Calculated properties

caesium silver indium chloride double perovskite in #225 | B3LYP | theoretical energy band gap 2.78 eV